Relaxed structures from a DFT study of a Si dangling bond (backed by three C) near the interface of SiO2 on 4H-SiC(11-20)

They can include metastable forms and reference structures, such as a clean host or a free molecule. Learned potentials proposed many of the starting structures, and made any amorphous part.

A reaction's end (C80H6O57Si106), relaxed in r2SCAN:
249
Lattice="10.6618 0 0 0 10.0772 0 0.455 0.5969 26.1351" pbc="T T T"
C 8.099 2.125 0.521
Si 2.801 0.167 0.617
C 2.82 2.09 0.584
C 6.414 9.531 0.615
Si 8.115 0.223 0.711
Si 4.567 5.202 0.722
C 4.548 7.09 0.662
C 10.046 7.233 0.738
Si 6.339 7.635 0.661
Si 1.016 2.645 0.769
Si 6.325 2.735 0.769
C 0.928 4.542 0.776
C 6.331 4.607 0.814
Si 9.915 5.364 0.781
C 1.082 9.525 0.752
Si 1.171 7.681 0.885
Si 9.016 2.74 2.134
Si 0.122 0.182 2.222
Si 5.443 0.161 2.16
Si 3.693 2.679 2.184
C 3.68 4.563 2.24
C 7.266 7.118 2.219
Si 9.042 7.782 2.231
C 3.67 9.628 2.193
C 9.01 9.669 2.226
C 5.457 2.049 2.257
C 0.115 2.066 2.261
C 9.023 4.631 2.265
Si 1.907 5.174 2.286
Si 7.244 5.234 2.305
Si 3.714 7.724 2.25
C 1.978 7.044 2.369
Si 2.796 0.177 3.746
C 2.789 2.069 3.739
C 8.129 2.098 3.718
C 6.353 9.626 3.723
Si 8.124 0.205 3.756
Si 1.008 2.69 3.793
Si 6.347 2.692 3.782
C 1.012 4.572 3.816
C 6.345 4.582 3.811
Si 4.573 5.209 3.782
Si 9.906 5.223 3.804
C 4.607 7.109 3.774
C 9.911 7.125 3.781
Si 1.032 7.729 3.822
Si 6.375 7.742 3.763
C 1.023 9.619 3.762
Si 0.129 0.177 5.307
Si 5.46 0.175 5.284
C 0.124 2.068 5.324
C 5.46 2.068 5.314
Si 3.681 2.692 5.292
Si 9.013 2.702 5.29
C 3.683 4.582 5.317
C 9.015 4.589 5.329
Si 1.909 5.212 5.338
Si 7.238 5.217 5.334
C 1.918 7.107 5.346
C 7.249 7.113 5.308
Si 3.696 7.733 5.308
Si 9.02 7.743 5.315
C 3.684 9.621 5.29
C 9.009 9.634 5.298
Si 2.795 0.175 6.836
Si 8.124 0.18 6.839
C 2.792 2.07 6.833
C 8.122 2.074 6.836
C 4.581 7.108 6.842
Si 6.355 7.735 6.843
C 1.017 9.623 6.849
C 6.347 9.623 6.831
Si 1.014 2.694 6.862
Si 6.345 2.694 6.854
C 1.019 4.582 6.871
C 6.35 4.583 6.865
Si 4.575 5.213 6.854
Si 9.906 5.217 6.861
C 9.91 7.114 6.853
Si 1.025 7.735 6.869
C 5.455 2.07 8.393
C 10.784 2.072 8.405
Si 3.677 2.692 8.376
Si 9.009 2.697 8.385
C 3.686 4.58 8.391
C 9.017 4.585 8.392
Si 1.911 5.213 8.405
Si 7.242 5.215 8.397
C 1.915 7.11 8.4
C 7.246 7.11 8.38
Si 3.691 7.731 8.377
Si 9.021 7.736 8.388
C 3.681 9.619 8.376
C 9.01 9.625 8.38
Si 5.457 10.252 8.377
Si 10.787 10.255 8.39
C 2.783 2.063 9.905
C 8.116 2.071 9.924
Si 6.34 2.692 9.939
C 1.025 4.582 9.945
C 6.356 4.581 9.936
Si 4.58 5.209 9.928
Si 9.912 5.215 9.925
C 4.587 7.103 9.902
C 9.918 7.11 9.922
Si 1.028 7.735 9.934
Si 6.362 7.733 9.915
C 1.009 9.627 9.932
C 6.342 9.623 9.919
Si 2.787 10.248 9.918
Si 8.119 10.253 9.919
Si 1.009 2.695 9.951
Si 3.663 2.684 11.437
C 7.275 7.109 11.444
Si 3.7 7.717 11.432
C 5.44 2.071 11.484
C 10.768 2.085 11.512
Si 8.998 2.696 11.464
C 3.692 4.566 11.464
C 9.03 4.584 11.459
Si 1.925 5.214 11.482
Si 7.252 5.212 11.467
C 1.924 7.109 11.463
Si 9.046 7.74 11.462
C 3.673 9.607 11.456
C 9.002 9.627 11.456
Si 5.438 10.256 11.458
Si 10.778 10.263 11.476
C 2.731 2.039 12.917
C 4.644 7.039 12.903
C 8.078 2.052 12.996
Si 6.325 2.692 13.043
C 6.373 4.574 13.023
Si 4.593 5.163 13.009
Si 9.945 5.235 12.975
C 9.948 7.118 13.007
Si 1.068 7.747 13.017
Si 6.379 7.742 12.957
C 0.994 9.624 13.012
C 6.3 9.633 12.992
Si 2.761 10.236 12.992
Si 8.078 10.232 12.99
Si 1.013 2.728 13.064
C 1.076 4.625 13.055
Si 3.562 2.598 14.441
Si 8.967 2.734 14.444
Si 3.852 7.681 14.403
C 9.031 4.614 14.483
Si 7.281 5.302 14.501
C 2.07 7.208 14.538
C 7.256 7.162 14.504
Si 9.015 7.707 14.533
C 3.717 9.522 14.482
C 8.981 9.562 14.471
Si 10.691 10.22 14.515
C 5.35 2.041 14.573
C 10.711 2.04 14.586
C 3.719 4.501 14.595
Si 1.986 5.329 14.607
Si 5.445 10.222 14.587
H 8.49 9.94 15.375
H 2.858 2.087 15.631
O 4.753 7.261 15.74
O 0.954 5.061 15.836
O 3.055 9.479 15.807
O 6.193 9.463 15.844
O 5.457 2.693 15.89
O 6.43 5.004 15.864
Si 10.008 5.317 15.923
O 9.694 6.928 15.859
O 0.551 9.46 15.864
O 8.439 2.342 15.966
O 0.325 2.445 15.99
Si 4.98 4.287 15.998
Si 6.291 7.814 15.978
Si 1.778 8.407 15.968
Si 9.672 2.808 16.944
O 9.589 4.428 17.227
O 4.348 4.625 17.432
O 6.942 7.464 17.428
O 1.657 7.611 17.359
H 2.291 0.982 17.547
H 1.662 1.025 17.936
O 9.683 2.058 18.341
Si 7.17 8.094 18.918
Si 4.54 4.313 18.998
Si 1.724 7.818 18.958
O 8.608 8.853 18.971
O 5.869 9.029 19.143
O 3.287 8.118 19.227
O 3.92 2.882 19.328
O 6.11 4.314 19.358
O 0.614 8.932 19.356
O 3.848 10.495 19.689
Si 9.31 2.111 19.911
O 3.774 5.4 19.891
O 1.407 6.498 19.852
Si 4.435 9.036 19.879
Si 9.82 9.206 20.007
O 7.759 2.451 20.141
O 7.199 7.061 20.154
Si 3.3 1.768 20.286
O 1.696 1.929 20.288
O 9.662 0.657 20.472
Si 6.872 3.691 20.645
O 10.171 3.205 20.726
Si 2.475 5.715 20.797
Si 0.99 2.967 21.309
O 7.747 4.851 21.334
O 1.775 4.379 21.359
O 9.715 8.395 21.392
O 4.621 8.619 21.426
Si 7.179 6.333 21.6
O 5.806 3.241 21.748
O 3.686 1.836 21.852
O 3.017 6.6 22.048
O 5.662 6.328 22.181
Si 4.419 7.346 22.401
Si 4.999 2.225 22.686
O 8.109 6.993 22.746
O 0.995 2.309 22.797
Si 8.98 8.35 22.823
O 5.89 0.929 22.989
O 7.981 9.577 23.132
Si 7.186 0.666 23.921
O 8.073 2.031 23.926
O 4.422 7.885 23.92
O 10.129 8.283 23.969
O 4.562 2.929 24.06
O 10.036 3.786 24.056
Si 0.852 3.143 24.17
O 2.225 4.024 24.337
O 7.585 4.567 24.435
Si 8.637 3.309 24.746
Si 3.637 3.681 25.128
Si 3.963 8.356 25.383
Si 10.3 8.987 25.406
O 6.471 10.478 25.381
O 4.306 5.114 25.538
Si 7.761 5.803 25.503
O 7.442 7.428 25.464
O 0.966 9.962 25.525
O 3.87 9.996 25.479
O 9.146 10.123 25.524
O 0.755 2.46 25.639
H 6.012 2.889 25.743
O 9.371 5.663 25.68
O 2.472 7.75 25.703
H 1.91 5.536 26.041

A reaction's end (C80H6O57Si106), relaxed in r2SCAN:
249
Lattice="10.6618 0 0 0 10.0772 0 0.455 0.5969 26.1351" pbc="T T T"
C 8.104 2.121 0.52
Si 2.804 0.163 0.618
C 2.824 2.085 0.584
C 6.419 9.526 0.613
Si 8.12 0.218 0.71
Si 4.571 5.196 0.717
C 4.552 7.085 0.658
C 10.05 7.229 0.738
Si 6.343 7.631 0.659
Si 1.02 2.641 0.767
Si 6.33 2.731 0.765
C 0.933 4.537 0.775
C 6.336 4.603 0.811
Si 9.92 5.36 0.781
C 1.086 9.521 0.753
Si 1.175 7.677 0.885
Si 9.02 2.737 2.134
Si 0.126 0.179 2.222
Si 5.448 0.157 2.159
Si 3.697 2.676 2.183
C 3.684 4.559 2.237
C 7.269 7.115 2.218
Si 3.719 7.72 2.248
Si 9.046 7.778 2.231
C 3.674 9.624 2.193
C 9.014 9.665 2.226
C 5.461 2.045 2.255
C 0.119 2.063 2.26
C 9.027 4.628 2.265
Si 1.911 5.17 2.285
Si 7.248 5.231 2.304
C 1.982 7.04 2.369
Si 2.8 0.174 3.746
C 2.793 2.066 3.738
C 8.133 2.095 3.718
C 6.356 9.623 3.722
Si 8.127 0.202 3.756
Si 1.012 2.687 3.793
Si 6.35 2.689 3.78
C 1.016 4.569 3.815
C 6.348 4.579 3.81
Si 4.577 5.206 3.78
Si 9.909 5.22 3.803
C 4.611 7.106 3.774
C 9.914 7.122 3.781
Si 1.035 7.726 3.821
Si 6.378 7.739 3.762
C 1.027 9.616 3.762
Si 0.132 0.174 5.307
Si 5.463 0.173 5.283
C 0.127 2.065 5.324
C 5.463 2.066 5.313
Si 3.684 2.689 5.291
Si 9.016 2.7 5.29
C 3.687 4.58 5.316
C 9.018 4.587 5.329
Si 1.912 5.209 5.337
Si 7.241 5.215 5.334
C 1.921 7.105 5.347
C 7.252 7.111 5.308
Si 3.699 7.73 5.308
Si 9.023 7.74 5.315
C 3.688 9.619 5.291
C 9.012 9.632 5.298
Si 2.797 0.173 6.837
Si 8.126 0.179 6.84
C 2.794 2.068 6.833
C 8.125 2.073 6.836
C 4.583 7.107 6.842
Si 6.358 7.734 6.843
C 1.019 9.622 6.85
C 6.35 9.622 6.831
Si 1.016 2.692 6.862
Si 6.348 2.693 6.854
C 1.022 4.581 6.871
C 6.352 4.582 6.865
Si 4.577 5.212 6.854
Si 9.909 5.216 6.861
C 9.912 7.113 6.853
Si 1.027 7.733 6.869
C 5.457 2.069 8.393
C 10.787 2.071 8.406
Si 3.679 2.691 8.377
Si 9.011 2.696 8.385
C 3.688 4.58 8.391
C 9.019 4.584 8.392
Si 1.913 5.213 8.405
Si 7.244 5.214 8.397
C 1.917 7.109 8.401
C 7.248 7.11 8.381
Si 3.693 7.73 8.378
Si 9.023 7.736 8.388
C 3.683 9.619 8.378
C 9.012 9.625 8.381
Si 5.459 10.251 8.378
Si 10.789 10.255 8.392
C 2.785 2.064 9.906
C 8.117 2.071 9.925
Si 6.341 2.692 9.94
C 1.026 4.583 9.945
C 6.357 4.581 9.936
Si 4.581 5.209 9.929
Si 9.913 5.215 9.924
C 4.588 7.103 9.903
C 9.919 7.11 9.923
Si 1.029 7.735 9.935
Si 6.363 7.733 9.916
C 1.01 9.627 9.934
C 6.343 9.623 9.92
Si 2.789 10.248 9.92
Si 8.121 10.253 9.92
Si 1.011 2.695 9.952
Si 3.665 2.685 11.44
C 7.276 7.11 11.445
Si 3.7 7.718 11.434
C 5.441 2.072 11.484
C 10.77 2.086 11.515
Si 9 2.697 11.465
C 3.692 4.567 11.466
C 9.03 4.585 11.458
Si 1.926 5.215 11.482
Si 7.253 5.213 11.467
C 1.925 7.11 11.464
Si 9.046 7.741 11.462
C 3.674 9.608 11.46
C 9.003 9.628 11.458
Si 5.439 10.257 11.46
Si 10.779 10.264 11.479
C 2.732 2.04 12.921
C 4.644 7.041 12.906
C 8.08 2.053 12.997
Si 6.326 2.693 13.043
C 6.373 4.576 13.023
Si 4.592 5.164 13.012
Si 9.945 5.237 12.974
C 9.949 7.12 13.008
Si 1.069 7.749 13.017
Si 6.379 7.744 12.958
C 0.994 9.626 13.017
C 6.301 9.635 12.993
Si 2.761 10.238 12.997
Si 8.08 10.233 12.992
Si 1.014 2.73 13.069
C 1.077 4.627 13.054
Si 3.563 2.598 14.448
Si 8.968 2.737 14.446
Si 3.853 7.684 14.407
C 9.028 4.617 14.479
Si 7.279 5.306 14.5
C 2.07 7.212 14.539
C 7.256 7.165 14.505
Si 9.014 7.71 14.532
C 3.717 9.526 14.489
C 8.983 9.565 14.474
Si 10.693 10.223 14.522
C 5.352 2.043 14.573
C 10.713 2.042 14.593
C 3.718 4.502 14.601
Si 1.985 5.332 14.605
Si 5.445 10.225 14.589
H 8.49 9.941 15.378
H 2.864 2.083 15.641
O 4.754 7.264 15.744
O 0.944 5.067 15.827
O 3.055 9.48 15.817
O 6.195 9.467 15.845
O 5.465 2.695 15.888
O 6.431 5.01 15.865
Si 9.998 5.321 15.917
O 9.69 6.932 15.86
O 0.555 9.469 15.875
O 8.438 2.345 15.966
O 0.325 2.44 16.002
Si 4.984 4.287 16.002
Si 6.291 7.819 15.98
Si 1.779 8.408 15.97
Si 9.667 2.813 16.949
O 9.575 4.434 17.22
O 4.362 4.613 17.443
O 6.941 7.477 17.433
O 1.656 7.6 17.354
H 1.454 4.239 18.147
O 9.657 2.067 18.347
H 1.642 3.552 18.356
Si 7.175 8.109 18.921
Si 4.56 4.276 19.003
Si 1.741 7.789 18.954
O 8.622 8.855 18.973
O 3.321 8.034 19.21
O 5.873 9.05 19.152
O 4.002 2.812 19.315
O 6.13 4.309 19.365
O 0.644 8.917 19.359
O 3.735 10.428 19.627
O 1.412 6.472 19.847
Si 9.313 2.105 19.922
O 3.769 5.329 19.912
Si 4.422 9.014 19.857
Si 9.844 9.199 20.004
O 7.764 2.435 20.182
O 7.203 7.07 20.153
Si 3.311 1.731 20.264
O 1.716 1.956 20.269
O 9.692 0.652 20.467
O 10.177 3.198 20.734
Si 6.878 3.687 20.662
Si 2.477 5.695 20.803
Si 0.999 2.964 21.312
O 7.748 4.854 21.342
O 1.765 4.382 21.399
O 9.735 8.389 21.389
O 4.606 8.633 21.416
Si 7.183 6.34 21.598
O 3.72 1.768 21.823
O 5.799 3.249 21.76
O 3.023 6.603 22.036
O 5.665 6.346 22.175
Si 4.418 7.357 22.392
Si 5.006 2.204 22.679
O 8.118 6.995 22.743
O 1.012 2.292 22.796
Si 8.997 8.347 22.819
O 5.913 0.921 22.984
O 8.003 9.576 23.128
Si 7.204 0.66 23.921
O 8.087 2.027 23.927
O 4.42 7.891 23.913
O 4.543 2.897 24.05
O 10.046 3.779 24.049
O 10.141 8.277 23.968
Si 0.861 3.133 24.166
O 2.228 4.02 24.339
O 7.593 4.563 24.433
Si 8.648 3.307 24.745
Si 3.641 3.669 25.125
Si 3.966 8.354 25.38
Si 10.306 8.982 25.405
O 6.481 10.473 25.378
O 4.318 5.1 25.531
Si 7.768 5.799 25.501
O 7.449 7.423 25.463
O 0.971 9.959 25.526
O 3.875 9.994 25.48
O 9.151 10.117 25.524
O 0.76 2.454 25.638
H 6.017 2.885 25.738
O 9.378 5.657 25.678
O 2.476 7.747 25.703
H 1.915 5.531 26.04

A reaction's end (C80H6O57Si106), relaxed in r2SCAN:
249
Lattice="10.6618 0 0 0 10.0772 0 0.455 0.5969 26.1351" pbc="T T T"
C 8.105 2.12 0.52
Si 2.806 0.161 0.616
C 2.826 2.084 0.584
C 6.419 9.526 0.611
Si 8.12 0.218 0.709
Si 4.572 5.197 0.72
C 4.553 7.085 0.661
C 10.05 7.228 0.737
Si 6.344 7.631 0.659
Si 1.021 2.64 0.767
Si 6.331 2.731 0.767
C 0.933 4.536 0.774
C 6.337 4.603 0.811
Si 9.921 5.359 0.78
C 1.087 9.52 0.751
Si 1.175 7.676 0.884
Si 9.022 2.736 2.133
Si 0.127 0.178 2.22
Si 5.449 0.157 2.158
Si 3.699 2.675 2.183
C 3.685 4.559 2.239
C 7.271 7.114 2.217
Si 3.72 7.72 2.249
Si 9.047 7.778 2.23
C 3.675 9.623 2.192
C 9.015 9.665 2.224
C 5.463 2.045 2.255
C 0.121 2.062 2.26
C 9.028 4.627 2.264
Si 1.912 5.169 2.285
Si 7.25 5.23 2.304
C 1.983 7.039 2.368
Si 2.802 0.173 3.745
C 2.795 2.066 3.738
C 8.135 2.095 3.717
C 6.358 9.622 3.721
Si 8.129 0.201 3.755
Si 1.013 2.686 3.792
Si 6.352 2.688 3.78
C 1.018 4.568 3.815
C 6.35 4.579 3.81
Si 4.579 5.206 3.78
Si 9.911 5.219 3.803
C 4.612 7.105 3.774
C 9.916 7.121 3.78
Si 1.037 7.725 3.821
Si 6.38 7.738 3.762
C 1.028 9.615 3.761
Si 0.135 0.174 5.306
Si 5.466 0.173 5.282
C 0.13 2.065 5.323
C 5.465 2.066 5.312
Si 3.686 2.689 5.29
Si 9.018 2.699 5.289
C 3.689 4.579 5.316
C 9.02 4.586 5.328
Si 1.914 5.209 5.337
Si 7.244 5.214 5.333
C 1.923 7.105 5.346
C 7.254 7.11 5.307
Si 3.701 7.73 5.307
Si 9.025 7.74 5.314
C 3.69 9.619 5.289
C 9.015 9.631 5.297
Si 2.8 0.173 6.835
Si 8.129 0.178 6.838
C 2.797 2.067 6.832
C 8.128 2.072 6.835
C 4.586 7.106 6.841
Si 6.361 7.733 6.842
C 1.022 9.621 6.848
C 6.353 9.621 6.829
Si 1.019 2.692 6.861
Si 6.351 2.692 6.852
C 1.024 4.58 6.87
C 6.355 4.581 6.865
Si 4.58 5.211 6.853
Si 9.912 5.215 6.86
C 9.915 7.112 6.852
Si 1.03 7.733 6.868
C 5.461 2.068 8.39
C 10.79 2.071 8.405
Si 3.683 2.69 8.375
Si 9.015 2.695 8.384
C 3.691 4.579 8.39
C 9.023 4.583 8.392
Si 1.916 5.212 8.404
Si 7.247 5.214 8.396
C 1.92 7.108 8.399
C 7.251 7.109 8.379
Si 3.696 7.73 8.376
Si 9.026 7.735 8.387
C 3.686 9.618 8.376
C 9.015 9.624 8.379
Si 5.462 10.251 8.375
Si 10.792 10.254 8.39
C 2.789 2.063 9.905
C 8.122 2.07 9.924
Si 6.346 2.692 9.935
C 1.03 4.582 9.945
C 6.361 4.581 9.936
Si 4.585 5.208 9.928
Si 9.917 5.214 9.925
C 4.592 7.102 9.902
C 9.923 7.109 9.921
Si 1.033 7.734 9.933
Si 6.367 7.732 9.915
C 1.014 9.626 9.932
C 6.347 9.622 9.917
Si 2.792 10.247 9.917
Si 8.124 10.252 9.918
Si 1.015 2.694 9.951
Si 3.67 2.685 11.437
C 7.279 7.109 11.444
Si 3.705 7.718 11.432
C 5.446 2.071 11.475
C 10.775 2.084 11.514
Si 9.005 2.696 11.465
C 3.697 4.567 11.464
C 9.035 4.584 11.459
Si 1.93 5.214 11.481
Si 7.257 5.212 11.47
C 1.93 7.108 11.462
Si 9.05 7.74 11.461
C 3.678 9.608 11.456
C 9.007 9.626 11.456
Si 5.443 10.256 11.455
Si 10.783 10.262 11.478
C 2.739 2.04 12.921
C 4.649 7.042 12.905
C 8.085 2.052 12.997
Si 6.331 2.689 13.031
C 6.378 4.573 13.028
Si 4.598 5.165 13.009
Si 9.949 5.234 12.976
C 9.954 7.118 13.006
Si 1.073 7.747 13.014
Si 6.384 7.746 12.956
C 1.001 9.624 13.015
C 6.302 9.637 12.99
Si 2.768 10.237 12.992
Si 8.082 10.232 12.989
Si 1.02 2.728 13.067
C 1.08 4.625 13.054
Si 3.572 2.604 14.444
Si 8.974 2.734 14.448
Si 3.856 7.685 14.404
C 9.035 4.614 14.487
Si 7.286 5.308 14.506
C 2.072 7.208 14.535
C 7.265 7.166 14.5
Si 9.021 7.708 14.531
C 3.72 9.527 14.485
C 8.987 9.563 14.468
Si 10.696 10.22 14.519
C 5.362 2.05 14.56
C 10.721 2.039 14.592
C 3.725 4.508 14.595
Si 1.991 5.329 14.604
Si 5.451 10.227 14.592
H 8.495 9.939 15.373
H 2.881 2.102 15.646
O 4.755 7.272 15.743
O 5.542 2.744 15.835
O 0.96 5.059 15.834
O 3.034 9.479 15.797
O 6.223 9.459 15.826
O 6.43 5.062 15.882
Si 10.014 5.316 15.924
O 9.7 6.927 15.858
O 0.544 9.46 15.874
O 8.453 2.339 15.971
O 0.341 2.433 16
Si 4.995 4.308 15.991
Si 6.299 7.814 15.977
Si 1.768 8.4 15.963
Si 9.686 2.804 16.95
H 4.242 0.685 17.229
O 9.601 4.425 17.228
H 4.824 1.126 17.352
O 4.348 4.587 17.433
O 6.93 7.489 17.442
O 1.658 7.604 17.355
O 9.684 2.06 18.348
Si 7.155 8.127 18.928
Si 4.545 4.261 18.996
Si 1.733 7.795 18.955
O 8.605 8.868 18.98
O 3.316 8.029 19.216
O 5.852 9.072 19.157
O 4.023 2.784 19.311
O 6.112 4.33 19.364
O 0.632 8.923 19.354
O 3.671 10.405 19.725
O 1.395 6.481 19.849
Si 9.307 2.106 19.916
O 3.721 5.293 19.9
Si 4.409 9.01 19.881
Si 9.834 9.205 20.005
O 7.752 2.445 20.139
O 7.178 7.089 20.161
Si 3.292 1.75 20.285
O 1.704 2.017 20.254
O 9.681 0.657 20.474
Si 6.877 3.695 20.645
O 10.148 3.204 20.743
Si 2.452 5.699 20.808
Si 0.971 2.985 21.319
O 7.755 4.861 21.319
O 1.714 4.413 21.426
O 9.727 8.392 21.388
O 4.628 8.607 21.427
Si 7.178 6.338 21.596
O 3.697 1.83 21.844
O 5.816 3.248 21.755
O 3.023 6.597 22.034
O 5.663 6.315 22.184
Si 4.423 7.335 22.401
Si 5.007 2.223 22.682
O 8.111 6.995 22.741
O 0.997 2.291 22.793
Si 8.988 8.348 22.818
O 5.898 0.927 22.983
O 7.992 9.577 23.127
Si 7.192 0.663 23.917
O 8.079 2.027 23.925
O 4.423 7.874 23.92
O 10.134 8.278 23.966
O 4.566 2.919 24.058
O 10.044 3.778 24.054
Si 0.859 3.129 24.167
O 2.231 4.01 24.336
O 7.593 4.564 24.432
Si 8.645 3.305 24.744
Si 3.643 3.672 25.128
Si 3.967 8.349 25.382
Si 10.305 8.982 25.404
O 6.477 10.473 25.377
O 4.312 5.106 25.536
Si 7.767 5.799 25.501
O 7.448 7.423 25.462
O 0.972 9.956 25.523
O 3.875 9.99 25.478
O 9.153 10.118 25.523
O 0.76 2.451 25.639
H 6.019 2.884 25.74
O 9.377 5.658 25.678
O 2.476 7.744 25.703
H 1.916 5.53 26.039

A reaction's end (C80H6O57Si106), relaxed in HSE06:
249
Lattice="10.6618 0 0 0 10.0772 0 0.455 0.5969 26.1351" pbc="T T T"
C 8.105 2.116 0.544
Si 2.8 0.153 0.634
C 2.826 2.076 0.598
C 6.416 9.521 0.622
Si 8.117 0.211 0.732
Si 4.572 5.189 0.739
C 4.55 7.077 0.67
Si 6.342 7.621 0.677
Si 1.024 2.636 0.78
Si 6.331 2.727 0.785
C 0.934 4.532 0.794
C 6.336 4.597 0.839
Si 9.922 5.353 0.805
C 10.05 7.222 0.754
C 1.078 9.514 0.761
Si 1.175 7.671 0.904
Si 5.448 0.148 2.169
Si 0.126 0.171 2.233
Si 3.697 2.667 2.195
Si 9.02 2.729 2.15
C 7.271 7.108 2.233
Si 9.047 7.772 2.245
C 3.674 9.616 2.204
C 9.015 9.659 2.242
C 5.46 2.036 2.269
C 0.119 2.055 2.271
C 3.684 4.551 2.254
C 9.027 4.62 2.284
Si 1.912 5.162 2.301
Si 7.25 5.225 2.324
Si 3.719 7.713 2.259
C 1.984 7.032 2.384
C 2.792 2.059 3.746
C 8.132 2.088 3.728
C 6.356 9.616 3.731
Si 2.8 0.167 3.754
Si 8.126 0.196 3.767
Si 1.011 2.68 3.801
Si 6.35 2.682 3.79
C 1.016 4.561 3.827
C 6.348 4.572 3.824
Si 4.578 5.2 3.791
Si 9.911 5.214 3.817
C 4.613 7.099 3.782
C 9.916 7.115 3.791
Si 1.036 7.72 3.832
Si 6.379 7.733 3.772
C 1.027 9.609 3.77
Si 0.132 0.169 5.312
Si 5.462 0.168 5.288
C 0.125 2.059 5.33
C 5.461 2.06 5.32
Si 3.683 2.683 5.296
Si 9.015 2.694 5.296
C 3.687 4.574 5.323
C 9.018 4.581 5.337
Si 1.913 5.204 5.344
Si 7.242 5.209 5.342
C 7.254 7.105 5.315
Si 3.7 7.724 5.312
Si 9.024 7.735 5.321
C 3.688 9.613 5.295
C 9.013 9.626 5.304
C 1.923 7.099 5.353
Si 2.796 0.169 6.837
Si 8.125 0.174 6.841
C 2.792 2.063 6.834
C 8.123 2.067 6.838
C 4.585 7.101 6.844
Si 6.359 7.729 6.845
C 6.35 9.617 6.832
Si 1.015 2.687 6.864
Si 6.347 2.687 6.856
C 1.022 4.575 6.874
C 6.352 4.577 6.869
Si 4.578 5.207 6.857
Si 9.91 5.211 6.864
C 9.915 7.107 6.855
Si 1.028 7.728 6.871
C 1.019 9.617 6.851
C 5.455 2.064 8.392
C 10.784 2.067 8.404
Si 3.678 2.686 8.374
Si 9.01 2.692 8.383
C 3.688 4.575 8.39
C 9.019 4.58 8.391
Si 1.914 5.208 8.404
Si 7.245 5.21 8.396
C 1.919 7.104 8.399
C 7.25 7.105 8.379
Si 3.694 7.726 8.375
Si 9.024 7.731 8.386
C 3.683 9.614 8.375
C 9.012 9.62 8.378
Si 5.458 10.247 8.374
Si 10.788 10.251 8.389
C 2.783 2.06 9.899
C 8.115 2.067 9.919
Si 1.009 2.691 9.947
Si 6.34 2.689 9.934
C 1.026 4.579 9.94
C 6.357 4.578 9.931
Si 4.582 5.206 9.924
Si 9.914 5.211 9.919
C 4.59 7.099 9.897
C 9.921 7.106 9.917
Si 1.03 7.732 9.929
Si 6.364 7.73 9.911
C 1.01 9.624 9.928
C 6.343 9.619 9.913
Si 2.788 10.245 9.913
Si 8.119 10.25 9.913
Si 3.663 2.682 11.429
C 9.03 4.582 11.448
C 7.279 7.107 11.436
Si 3.702 7.715 11.424
C 3.674 9.605 11.449
C 9.004 9.625 11.446
Si 5.438 10.254 11.447
C 5.439 2.069 11.474
C 10.767 2.083 11.506
Si 8.998 2.694 11.455
C 3.692 4.565 11.457
Si 1.927 5.213 11.472
Si 7.254 5.21 11.459
C 1.927 7.107 11.456
Si 9.048 7.738 11.452
Si 10.778 10.261 11.468
C 2.728 2.038 12.906
C 4.647 7.039 12.892
Si 6.38 7.744 12.945
C 8.077 2.051 12.984
Si 6.324 2.69 13.028
C 1.077 4.625 13.041
C 6.373 4.574 13.01
Si 4.593 5.162 12.999
Si 9.946 5.236 12.958
C 9.952 7.118 12.993
Si 1.071 7.748 13.005
C 0.995 9.624 13.001
C 6.3 9.634 12.978
Si 2.761 10.236 12.982
Si 8.079 10.231 12.976
Si 1.011 2.727 13.056
Si 3.564 2.599 14.426
Si 8.97 2.736 14.428
Si 3.857 7.689 14.389
C 9.028 4.617 14.461
Si 7.278 5.307 14.483
C 2.075 7.214 14.524
C 7.256 7.167 14.491
Si 9.015 7.708 14.513
C 3.71 9.53 14.477
C 8.982 9.563 14.455
Si 10.691 10.223 14.5
C 5.352 2.047 14.555
C 10.714 2.044 14.583
C 3.719 4.502 14.584
Si 1.987 5.334 14.586
Si 5.44 10.227 14.566
H 8.488 9.94 15.358
H 2.872 2.087 15.625
O 4.756 7.276 15.725
O 6.426 5.014 15.845
O 0.945 5.075 15.805
O 9.689 6.932 15.837
O 0.556 9.469 15.849
O 3.053 9.487 15.784
O 6.196 9.474 15.819
O 8.447 2.349 15.95
O 5.472 2.695 15.85
Si 10.001 5.325 15.892
O 0.323 2.447 15.969
Si 4.988 4.281 15.982
Si 6.291 7.83 15.963
Si 1.782 8.416 15.951
Si 9.675 2.823 16.925
O 9.582 4.442 17.194
O 1.666 7.628 17.345
O 4.374 4.59 17.428
O 6.934 7.504 17.42
H 1.477 4.205 18.085
O 9.67 2.092 18.328
H 1.655 3.521 18.317
Si 1.727 7.806 18.946
Si 7.161 8.119 18.915
Si 4.556 4.28 18.993
O 8.603 8.867 18.981
O 3.299 8.057 19.225
O 5.855 9.047 19.157
O 4.008 2.82 19.323
O 0.619 8.919 19.346
O 6.117 4.327 19.376
O 3.736 10.445 19.634
O 1.401 6.484 19.831
Si 9.32 2.129 19.9
O 3.747 5.338 19.878
Si 4.408 9.027 19.866
Si 9.83 9.216 20
O 7.196 7.073 20.137
O 7.775 2.472 20.156
Si 3.32 1.745 20.278
O 1.729 1.975 20.288
O 9.685 0.673 20.439
O 10.186 3.209 20.724
Si 6.879 3.704 20.66
Si 2.47 5.712 20.783
Si 1.001 2.987 21.316
O 7.739 4.876 21.343
O 1.759 4.407 21.393
O 9.736 8.434 21.401
O 4.589 8.654 21.425
Si 7.178 6.363 21.588
O 3.74 1.779 21.831
O 5.823 3.244 21.768
O 3.023 6.613 22.014
O 5.663 6.377 22.169
Si 4.407 7.373 22.392
Si 5.019 2.215 22.692
O 8.115 7.023 22.724
O 1.013 2.326 22.802
Si 8.997 8.367 22.827
O 5.922 0.938 23.019
O 8.004 9.59 23.154
O 4.393 7.886 23.919
Si 7.211 0.669 23.953
O 8.097 2.028 23.965
O 10.135 8.284 23.981
O 4.544 2.913 24.055
O 10.047 3.781 24.081
Si 0.864 3.144 24.183
O 2.23 4.025 24.366
O 7.598 4.558 24.468
Si 8.655 3.308 24.78
Si 3.644 3.667 25.143
Si 3.958 8.346 25.392
Si 10.303 8.977 25.423
O 6.489 10.474 25.406
Si 7.77 5.789 25.535
O 7.448 7.408 25.487
O 3.872 9.982 25.5
O 9.148 10.108 25.549
O 0.769 2.453 25.648
O 4.321 5.092 25.557
O 0.965 9.953 25.555
O 9.377 5.646 25.709
O 2.471 7.743 25.722
H 6.017 2.888 25.754
H 1.914 5.528 26.058
